First-principles data

YAg2Zn2 (C2/m, No. 12) was studied in r2SCAN meta-GGA, where its bandwidth of hyperbolic dispersion equals 0.00 eV and its ⟨ε_2^inter⟩ (800–2500 nm) equals 33.

Within r2SCAN meta-GGA, NiGaS2 (R3m) is found to have a bandwidth of hyperbolic dispersion of 0.38 eV and a ⟨ε_2^inter⟩ (800–2500 nm) of 11.

Ca2Au3In (Imm2) was studied in r2SCAN meta-GGA, where its bandwidth of hyperbolic dispersion equals 0.00 eV and its ⟨ε_2^inter⟩ (800–2500 nm) equals 33.

Within r2SCAN meta-GGA, Ca2Ni2Si (C2/c, No. 15) is found to have a bandwidth of hyperbolic dispersion of 0.18 eV and a ⟨ε_2^inter⟩ (800–2500 nm) of 25.

Within r2SCAN meta-GGA, ordered PdSn0.5Ge0.5 (Pmc21, No. 26) is found to have a bandwidth of hyperbolic dispersion of 0.00 eV and a ⟨ε_2^inter⟩ (800–2500 nm) of 35.

Within r2SCAN meta-GGA, LaZn4Si3 (P4/mmm) is found to have a bandwidth of hyperbolic dispersion of 0.00 eV and a ⟨ε_2^inter⟩ (800–2500 nm) of 35.

Within r2SCAN meta-GGA, Ta5W (Cmmm, No. 65) is found to have a bandwidth of hyperbolic dispersion of 0.00 eV and a ⟨ε_2^inter⟩ (800–2500 nm) of 27.

NbWS4 (Pm, No. 6) was studied in r²SCAN+rVV10, where its bandwidth of hyperbolic dispersion equals 0.27 eV and its ⟨ε_2^inter⟩ (800–2500 nm) equals 5.7.

Within r2SCAN meta-GGA, MgHf2C (R-3m, No. 166) is found to have a bandwidth of hyperbolic dispersion of 0.00 eV and a ⟨ε_2^inter⟩ (800–2500 nm) of 28.

SrCaCuSe3 (Cmcm, No. 63) was studied in r²SCAN+rVV10, where its bandwidth of hyperbolic dispersion equals 0.00 eV and its ⟨ε_2^inter⟩ (800–2500 nm) equals 8.5.

RhPd2Al4 (Cmmm, No. 65) was studied in r2SCAN meta-GGA, where its bandwidth of hyperbolic dispersion equals 0.00 eV and its ⟨ε_2^inter⟩ (800–2500 nm) equals 29.

Within r2SCAN meta-GGA, Ca2YPt4Ge3 (P-4m2) is found to have a bandwidth of hyperbolic dispersion of 0.00 eV and a ⟨ε_2^inter⟩ (800–2500 nm) of 35.

Within r2SCAN meta-GGA, CaRuIrP2 (I-4m2, No. 119) is found to have a bandwidth of hyperbolic dispersion of 0.00 eV and a ⟨ε_2^inter⟩ (800–2500 nm) of 21.

Within r2SCAN meta-GGA, SrMgZn2In (Imm2, No. 44) is found to have a bandwidth of hyperbolic dispersion of 0.00 eV and a ⟨ε_2^inter⟩ (800–2500 nm) of 22.

CuAgZn3 (Pnma, No. 62) was studied in r2SCAN meta-GGA, where its bandwidth of hyperbolic dispersion equals 0.00 eV and its ⟨ε_2^inter⟩ (800–2500 nm) equals 15.

CaPt5Si2 (Immm, No. 71) was studied in r2SCAN meta-GGA, where its bandwidth of hyperbolic dispersion equals 0.00 eV and its ⟨ε_2^inter⟩ (800–2500 nm) equals 34.